tetragonal TiBaO3 by PBE → a 3.996 Å, lattice constant c 4.227 Å, D_calc 5.735 g/cm^3, mean nearest-neighbour distance 2.093 Å, shortest bond length from Ti to its first coordination sphere 1.815 Å, longest Ti–neighbour distance in the first coordination sphere 2.009 Å; vs observed: a = 3.994 Å (perovskite), density = 6.02 g/cm³ (300 K)
Bi2SbSe3 (No. 164) by LDA (remark: doubtful) → DOS at the Fermi level 0.480 states/eV per atom
ordered Cd0.5Hg0.5Cl2 (No. 12) by LDA → reciprocal of the direction-averaged inverse hole effective mass 1.064 mₑ, isotropic shear modulus μ (Hill approximation) 12.46 GPa, polycrystalline Young's modulus (Hill) 33.07 GPa, νH 0.327
ordered HgS0.25Se0.75 (No. 156), +2.4% equibiaxial strain in (0001), other strain components zero by Stillinger-Weber (force field) → total energy per atom referenced to zero strain 12.03 meV/atom, mean biaxial stress (tension positive) 2.818 GPa
ordered Sn0.125Ge0.875Se (No. 8), +2.4% biaxial strain parallel to (001) by LDA → electron effective mass 0.23 mₑ
In3SbSe3Te3 (No. 6) by LDA → density of electronic states g(E) within roughly 0.2 eV on either side of the Fermi level 0.189 states/eV per atom
FeRhBaO4 (No. 59) by PBE+U → magnetic moment per atom 0.00 μB/atom
Nb2CSi (No. 166), external pressure of 5 GPa by PET-MAD-S 1.6 (machine-learned potential) → volume per atom 13.7 Å3/atom
alpha-AlLiO2, +2.4% biaxial strain parallel to (0001) by PBEsol → static dielectric constant ε0 12.9
TaWSe4 (P-3m1) by rSCAN (remark: doubtful: it includes the strain energy of another functional's geometry) → formation energy from the elements -0.76 eV/atom
TiNbRu2 (P4/mmm) by PBE → in-plane ρ0 × λ (⊥ c) 9.218 10⁻¹⁶ Ω m², bulk resistivity × MFP, c direction 11.18 10⁻¹⁶ Ω m², νH 0.332, polycrystalline longitudinal sound velocity 6.027 km s⁻¹, S-wave velocity of the polycrystalline material 3.020 km s⁻¹, Debye characteristic temperature from elastic data 406.9 K
Nb2Ta2Ti3N7 (No. 160) by rSCAN → volume per atom 10.2 Å3/atom
Mo2RuNb (No. 225) by r2SCAN (remark: doubtful: it includes the strain energy of another functional's geometry) → formation energy from the elements 0.09 eV/atom
Mo3NbN4 (No. 10), uniaxial [001] strain of -0.5% by r2SCAN → a 4.968 Å, b-axis length 2.884 Å, lattice constant c 5.682 Å, D_calc 8.909 g/cm^3, mean nearest-neighbour distance 2.178 Å, shortest bond length from N to its first coordination sphere 2.170 Å
HfZrSiTa (Pm) by r2SCAN+rVV10 → density of electronic states g(E) within roughly 0.2 eV on either side of the Fermi level 0.842 states/eV per atom
NaIO2Cl2 (No. 63) by LAK (remark: doubtful) → reciprocal of the direction-averaged inverse hole effective mass 2.331 mₑ
h-MgO (No. 194), -1.6% biaxial strain parallel to (11-20) by PET-OMat-S (machine-learned potential) → min. optical phonon freq. at Γ (imag. as negative) 284.4 cm⁻¹
ordered In2Sn0.5Si0.5O5 (No. 38) by LDA → reciprocal of the direction-averaged inverse hole effective mass 2.824 mₑ
ordered W0.75Mo0.25S1.5Te0.5 (No. 6) by PET-OMAD-S+D3(BJ) (machine-learned potential) (remark: without LO-TO splitting) → top zone-centre optical mode 434 cm⁻¹
InSb3Te6 (No. 160) by r2SCAN+rVV10 → calculated VBM–CBM gap 0.00 eV
zinc blende Si0.5Ge0.5 by LDA → calculated VBM–CBM gap 0.53 eV; vs observed: Si0.5Ge0.5 (alloy, amorphous): optical gap = 1.45 eV (film, hydrogenated a-Si,Ge:H, about 50 at.% Ge, glow discharge, Tauc plot)
Pb3Ba (No. 166), -0.75% biaxial strain parallel to (0001) by PBEsol → density of electronic states g(E) within roughly 0.4 eV on either side of the Fermi level 0.500 states/eV per atom, mean biaxial stress (tension positive) -0.514 GPa
HfSSe, two-dimensional crystal by LDA → a 3.620 Å, mean nearest-neighbour distance 2.551 Å, geometric thickness (center to center of the outermost atoms) 2.996 Å
Ti3CN2 (C2/m), -3% biaxial strain in the (001) plane, other dimensions held by PBEsol → mean nearest-neighbour distance 2.068 Å, shortest bond length from C to its first coordination sphere 2.063 Å, longest C–neighbour distance in the first coordination sphere 2.085 Å